{"compound": "hexagonal K2Mo3S3", "space_group": "P-6m2, no. 187", "method": "r2SCAN+rVV10", "calculated band gap [eV]": 0.0}
{"compound": "NaAsP2Se3S3", "space_group": "R3", "system": "start: r²SCAN", "method": "GW (G0W0@r2SCAN)", "calculated band gap [eV]": 2.5}
{"compound": "rhombohedral HBO2", "space_group": "R3, no. 146", "method": "DFT-r2SCAN", "calculated band gap [eV]": 7.1}
{"compound": "monoclinic CsBrF4", "space_group": "C2/m, no. 12", "method": "DFT-HSE06", "calculated band gap [eV]": 5.5}
{"compound": "cubic Rb2NaBiBr6", "space_group": "Fm-3m, no. 225", "method": "DFT-HSE06", "calculated band gap [eV]": 3.9}
{"compound": "orthorhombic LiZn2", "space_group": "Cmmm, no. 65", "method": "DFT-r2SCAN", "calculated band gap [eV]": 0.0}
{"compound": "monoclinic Al3PS3", "space_group": "Cm, no. 8", "method": "DFT-HSE06", "calculated band gap [eV]": 2.7}
{"compound": "orthorhombic WRuB2", "space_group": "Amm2, no. 38", "method": "DFT-r2SCAN", "calculated band gap [eV]": 0.0}